- W2SeTe3 in P3m1: r2SCAN+D3(BJ) lowest optical phonon at the zone centre (negative if imaginary) 22.35 cm⁻¹
- CoNiO2 in R-3m: r²SCAN largest spin moment on one atom 2.547 μB
- Ti2MoAlC2 in No. 186, -1% isotropic strain within the (11-20) plane: r²SCAN density of states within about 0.4 eV of the Fermi level 0.330 states/eV per atom, energy relative to the unstrained cell 3.424 meV/atom, mean in-plane stress, positive in tension -4.392 GPa
- Bi4SeTe5, 2D sheet: GGA-PBE electron affinity 4.5 eV
- Ti2S3Se in No. 156, lattice fixed to that of Mo2S3Se: rev-vdW-DF2 density of states within about 0.2 eV of the Fermi level 0.317 states/eV per atom
- BaCuCoAs2 in No. 119, -3% isotropic strain within the (001) plane: GGA-PBE magnetic moment 0.2 μB/atom
- VS2 (vanadium disulfide), 2D sheet, biaxial in-plane strain ε = +1%: SevenNet-l3i5+D3(BJ) (machine-learned potential) lowest optical phonon at the zone centre (negative if imaginary) 190.9 cm⁻¹
- Pb2Si3C5 in No. 156: PET-OMat-S (machine-learned potential) formation energy 0.7 eV/atom